| crystal | system | method | remark | result |
|---|---|---|---|---|
| amorphous phase of In-Ga-Zn-O with 1:3:6 cation stoichiometry | O atom (bonded to 1 In and 3 Zn; to 4 Zn without the defect; 3.83 Å from the defect) at an O vacancy holding two H (charge +2; as one H on metal and a hydroxyl; the missing O was bonded to 1 Ga and 3 Zn; nearest metals Ga at 1.8 Å, Zn at 2.1 Å, Zn at 2.3 Å, Zn at 2.8 Å and Zn at 3.3 Å) | LAK on r²SCAN geometries | such values missed their lab check; a learned potential made the glass; the structure isn't a minimum in HSE06; the sign means little, as η is near 1 | electric quadrupole coupling constant C_Q of the O-17 nucleus -2.13 MHz |
| amorphous phase of In-Ga-Zn-O with 1:2:1 cation stoichiometry | O atom (bonded to 1 In and 2 Ga; to 1 In and 3 Ga without the defect; 1.55 Å from the defect) at interstitial H (charge -1; as a hydroxyl; nearest metals Ga at 2.4 Å, In at 2.5 Å, Ga at 2.8 Å, Ga at 2.9 Å and In at 3.0 Å) | HSE06 on r²SCAN geometries | such values missed their lab check; a learned potential made the glass; it may ionize in a larger cell; metals trap two of the electrons, and in HSE06 such forms are almost never as stable as charge +1; includes a lasting rearrangement of the glass | electric quadrupole coupling constant C_Q of the O-17 nucleus -3.73 MHz |
| amorphous ternary oxide containing indium and zinc in a mole ratio of 1 to 3 | O atom (bonded to 1 In and 3 Zn; 2.82 Å from the defect) at an O vacancy holding two H (charge +2; as one H on metal and a hydroxyl; the missing O was bonded to 1 In and 3 Zn; nearest metals Zn at 2.0 Å, Zn at 2.3 Å, Zn at 2.4 Å, In at 2.4 Å and Zn at 3.2 Å) | r²SCAN | such values missed their lab check; a learned potential made the glass | electric quadrupole coupling constant C_Q of the O-17 nucleus 1.61 MHz; electric-field-gradient (EFG) asymmetry η 0.48 |
| amorphous phase of In-Ga-Zn-O with 5:1:3 cation stoichiometry | O atom (bonded to 3 In and 1 Zn; 3.20 Å from the defect) at an O vacancy (charge +2; the missing O was bonded to 2 In and 1 Zn; nearest metals Zn at 2.2 Å, In at 2.3 Å, In at 2.7 Å, Zn at 3.2 Å and In at 3.3 Å) | LAK on r²SCAN geometries | such values missed their lab check; a learned potential made the glass | electric quadrupole coupling constant C_Q of the O-17 nucleus 2.17 MHz |
| amorphous phase of In-Ga-Zn-O with 3:1:1 cation stoichiometry | O atom (bonded to 2 In and 1 Ga at 1.85 to 2.10 Å), defect-free, quenched sample 1 | HSE06 on r²SCAN geometries | such values missed their lab check; a learned potential made the glass | electric quadrupole coupling constant C_Q of the O-17 nucleus 4.78 MHz |
| amorphous InGaZnO₄ generated with a cooling rate of 3 K/ps | O atom (bonded to 2 In and 1 Ga at 1.84 to 2.16 Å), defect-free, quenched sample 2 | LAK on r²SCAN geometries | such values missed their lab check; a learned potential made the glass | electric quadrupole coupling constant C_Q of the O-17 nucleus 4.46 MHz |
| amorphous In-Ga oxide (In:Ga = 1:1) | O atom (bonded to 1 In and 2 Ga; to 3 Ga without the defect; 2.11 Å from the defect) at an O vacancy holding one H (charge +1; as H on metal; the missing O was bonded to 2 In and 1 Ga; nearest metals In at 1.8 Å, In at 2.0 Å, Ga at 2.8 Å, In at 3.6 Å and Ga at 3.7 Å) | HSE06 on r²SCAN geometries | such values missed their lab check; a learned potential made the glass; includes a lasting rearrangement of the glass | electric quadrupole coupling constant C_Q of the O-17 nucleus 5.71 MHz |
| amorphous phase of In-Ga-Zn-O with 1:1:2 cation stoichiometry | O atom (bonded to 2 In, 1 Ga and 1 Zn at 1.85 to 2.47 Å), defect-free, quenched sample 3 | r²SCAN | such values missed their lab check; a learned potential made the glass | electric quadrupole coupling constant C_Q of the O-17 nucleus 1.27 MHz; electric-field-gradient (EFG) asymmetry η 0.61 |
| amorphous phase of In-Ga-Zn-O with 1:3:2 cation stoichiometry | O atom (bonded to 2 In, 1 Ga and 1 Zn; 3.31 Å from the defect) at an O vacancy (charge 0; the missing O was bonded to 2 In, 1 Ga and 1 Zn; nearest metals In at 1.4 Å, Ga at 1.6 Å, In at 2.5 Å, Zn at 2.6 Å and Ga at 3.7 Å) | LAK on r²SCAN geometries | such values missed their lab check; a learned potential made the glass | electric quadrupole coupling constant C_Q of the O-17 nucleus -1.58 MHz |
| Ga₂O₃ (amorphous) | O atom (bonded to 3 Ga; 3.07 Å from the defect) at interstitial H (charge -1; as a hydroxyl; nearest metals Ga at 2.5 Å, Ga at 2.6 Å, Ga at 2.6 Å, Ga at 2.7 Å and Ga at 3.0 Å) | HSE06 on r²SCAN geometries | such values missed their lab check; a learned potential made the glass; metals trap two of the electrons, and in HSE06 such forms are almost never as stable as charge +1 | electric quadrupole coupling constant C_Q of the O-17 nucleus 5.53 MHz |
| amorphous ternary oxide containing indium and zinc in a mole ratio of 1 to 2 | O atom (bonded to 1 In and 2 Zn; to 2 In and 2 Zn without the defect; 3.08 Å from the defect) at interstitial H (charge -1; as H on metal; nearest metals Zn at 1.5 Å, In at 2.2 Å, Zn at 2.5 Å, In at 2.6 Å and Zn at 2.8 Å) | LAK on r²SCAN geometries | such values missed their lab check; a learned potential made the glass; usually not the lowest form at this charge; includes a lasting rearrangement of the glass | electric quadrupole coupling constant C_Q of the O-17 nucleus -2.16 MHz |
| amorphous Ga-Zn oxide (Ga:Zn = 1:2) | O atom (bonded to 1 Ga and 3 Zn; 2.92 Å from the defect) at interstitial H (charge -1; as H on metal; nearest metals Zn at 1.6 Å, Zn at 1.6 Å, Zn at 2.6 Å, Zn at 2.8 Å and Zn at 3.5 Å) | LAK on r²SCAN geometries | such values missed their lab check; a learned potential made the glass; usually not the lowest form at this charge; includes a lasting rearrangement of the glass; the sign means little, as η is near 1 | electric quadrupole coupling constant C_Q of the O-17 nucleus -2.57 MHz |
| amorphous phase of In-Ga-Zn-O with 3:2:1 cation stoichiometry | O atom (bonded to 3 In and 1 Ga at 1.87 to 2.27 Å), defect-free, quenched sample 1 | HSE06 on r²SCAN geometries | such values missed their lab check; a learned potential made the glass; the sign means little, as η is near 1 | electric quadrupole coupling constant C_Q of the O-17 nucleus -3.46 MHz |
| amorphous phase of In-Ga-Zn-O with 10:1:1 cation stoichiometry | O atom (bonded to 3 In; 3.67 Å from the defect) at interstitial H (charge +1; as a hydroxyl; nearest metals Zn at 2.2 Å, In at 2.6 Å, In at 2.7 Å, In at 2.8 Å and In at 2.9 Å) | HSE06 on r²SCAN geometries | such values missed their lab check; a learned potential made the glass | electric quadrupole coupling constant C_Q of the O-17 nucleus -3.32 MHz |
| amorphous In-Ga-Zn oxide (In:Ga:Zn = 1:4:1) | O atom (bonded to 1 In, 1 Ga and 2 Zn at 1.84 to 2.14 Å), defect-free, quenched sample 2 | r²SCAN | such values missed their lab check; a learned potential made the glass | electric quadrupole coupling constant C_Q of the O-17 nucleus 3.13 MHz; electric-field-gradient (EFG) asymmetry η 0.72 |
| amorphous phase of In-Ga-Zn-O with 2:2:1 cation stoichiometry | O atom (bonded to 2 Ga and 1 Zn at 1.83 to 1.93 Å), defect-free, quenched sample 2 | r²SCAN with semicore states | such values missed their lab check; a learned potential made the glass | electric quadrupole coupling constant C_Q of the O-17 nucleus 5.26 MHz |
| amorphous ternary oxide containing gallium and zinc in a mole ratio of 1 to 1 | O atom (bonded to 1 Ga and 3 Zn; 3.61 Å from the defect) at an O vacancy (charge +2; the missing O was bonded to 1 Ga and 2 Zn; nearest metals Ga at 1.8 Å, Zn at 2.1 Å, Zn at 2.2 Å, Ga at 3.2 Å and Zn at 3.5 Å) | HSE06 on r²SCAN geometries | such values missed their lab check; a learned potential made the glass | electric quadrupole coupling constant C_Q of the O-17 nucleus 3.48 MHz |
| amorphous Ga-Zn oxide (Ga:Zn = 2:1) | O atom (bonded to 2 Ga and 1 Zn at 1.85 to 1.98 Å), defect-free, quenched sample 1 | r²SCAN | such values missed their lab check; a learned potential made the glass | electric quadrupole coupling constant C_Q of the O-17 nucleus 4.19 MHz; electric-field-gradient (EFG) asymmetry η 0.72 |
| amorphous Ga-Zn oxide (Ga:Zn = 5:1) | O atom (bonded to 3 Ga; 3.95 Å from the defect) at an O vacancy (charge 0; the missing O was bonded to 2 Ga and 2 Zn; nearest metals Zn at 1.6 Å, Ga at 1.6 Å, Zn at 2.2 Å, Ga at 2.3 Å and Ga at 3.2 Å) | HSE06 on r²SCAN geometries | such values missed their lab check; a learned potential made the glass; the sign means little, as η is near 1 | electric quadrupole coupling constant C_Q of the O-17 nucleus 4.24 MHz |
| amorphous In-Ga-Zn oxide (In:Ga:Zn = 1:1:4) | O atom (bonded to 1 In and 3 Zn; 3.84 Å from the defect) at an O vacancy holding one H (charge +1; as H on metal; the missing O was bonded to 1 In and 3 Zn; nearest metals Zn at 1.9 Å, Zn at 1.9 Å, Zn at 1.9 Å, In at 2.4 Å and Zn at 3.4 Å) | HSE06 on r²SCAN geometries | such values missed their lab check; a learned potential made the glass | electric quadrupole coupling constant C_Q of the O-17 nucleus -2.41 MHz |
| amorphous ternary oxide containing indium and zinc in a mole ratio of 1 to 1 | O atom (bonded to 1 In and 2 Zn; 3.21 Å from the defect) at an O vacancy (charge 0; the missing O was bonded to 2 In and 1 Zn; nearest metals In at 1.7 Å, Zn at 2.0 Å, In at 2.2 Å, In at 3.1 Å and Zn at 3.8 Å) | HSE06 on r²SCAN geometries | such values missed their lab check; a learned potential made the glass | electric quadrupole coupling constant C_Q of the O-17 nucleus 4.66 MHz |
| amorphous ternary oxide containing indium and gallium in a mole ratio of 1 to 5 | O atom (bonded to 1 In and 2 Ga; 2.74 Å from the defect) at an O vacancy (charge 0; the missing O was bonded to 3 Ga; nearest metals Ga at 1.4 Å, Ga at 1.5 Å, Ga at 2.3 Å, Ga at 2.7 Å and Ga at 3.4 Å) | LAK on r²SCAN geometries | such values missed their lab check; a learned potential made the glass; includes a lasting rearrangement of the glass | electric quadrupole coupling constant C_Q of the O-17 nucleus 4.99 MHz |
| amorphous phase of In-Ga-Zn-O with 2:1:3 cation stoichiometry | O atom (bonded to 2 Ga and 1 Zn; 3.49 Å from the defect) at interstitial H (charge +1; as a hydroxyl; nearest metals Zn at 2.3 Å, Zn at 2.4 Å, Ga at 2.5 Å, In at 2.9 Å and In at 2.9 Å) | LAK on r²SCAN geometries | such values missed their lab check; a learned potential made the glass | electric quadrupole coupling constant C_Q of the O-17 nucleus 3.53 MHz |
| amorphous In-Ga-Zn oxide (In:Ga:Zn = 2:1:2) | O atom (bonded to 3 In and 1 Zn; 2.96 Å from the defect) at an O vacancy holding one H (charge +1; as H on metal; the missing O was bonded to 2 In and 2 Zn; nearest metals In at 2.1 Å, In at 2.3 Å, Zn at 2.5 Å, Zn at 3.1 Å and In at 3.7 Å) | LAK on r²SCAN geometries | such values missed their lab check; a learned potential made the glass | electric quadrupole coupling constant C_Q of the O-17 nucleus -3.15 MHz |
| amorphous ternary oxide containing indium and zinc in a mole ratio of 5 to 1 | O atom (bonded to 3 In and 1 Zn; 3.80 Å from the defect) at interstitial H (charge +1; as a hydroxyl; nearest metals In at 2.5 Å, In at 2.7 Å, In at 2.8 Å, In at 2.8 Å and In at 2.9 Å) | HSE06 on r²SCAN geometries | such values missed their lab check; a learned potential made the glass | electric quadrupole coupling constant C_Q of the O-17 nucleus -3.20 MHz |
| amorphous phase of In-Ga-Zn-O with 4:1:1 cation stoichiometry | O atom (bonded to 2 In and 2 Ga; 2.59 Å from the defect) at an O vacancy holding one H (charge +1; as H on metal; the missing O was bonded to 3 In and 1 Ga; nearest metals In at 2.2 Å, In at 2.3 Å, Zn at 2.8 Å, In at 2.8 Å and Ga at 3.3 Å) | LAK on r²SCAN geometries | such values missed their lab check; a learned potential made the glass | electric quadrupole coupling constant C_Q of the O-17 nucleus -2.37 MHz |
| amorphous phase of In-Ga-Zn-O with 2:3:1 cation stoichiometry | O atom (bonded to 3 In and 1 Zn; 3.57 Å from the defect) at interstitial H (charge +1; as a hydroxyl; nearest metals Ga at 2.6 Å, In at 2.6 Å, Ga at 2.7 Å, In at 2.8 Å and In at 3.0 Å) | LAK on r²SCAN geometries | such values missed their lab check; a learned potential made the glass | electric quadrupole coupling constant C_Q of the O-17 nucleus -2.11 MHz |
| amorphous phase of In-Ga-Zn-O with 3:1:2 cation stoichiometry | O atom (bonded to 2 In and 2 Zn at 2.01 to 2.28 Å), defect-free, quenched sample 7 | r²SCAN | such values missed their lab check; a learned potential made the glass | electric quadrupole coupling constant C_Q of the O-17 nucleus -1.52 MHz; electric-field-gradient (EFG) asymmetry η 0.47 |
| amorphous phase of In-Ga-Zn-O with 5:1:6 cation stoichiometry | O atom (bonded to 2 In and 2 Zn; 3.21 Å from the defect) at an O vacancy holding one H (charge +1; as H on metal; the missing O was bonded to 2 In and 2 Zn; nearest metals Zn at 2.0 Å, In at 2.3 Å, Zn at 2.4 Å, In at 2.5 Å and Zn at 2.9 Å) | LAK on r²SCAN geometries | such values missed their lab check; a learned potential made the glass | electric quadrupole coupling constant C_Q of the O-17 nucleus 2.77 MHz |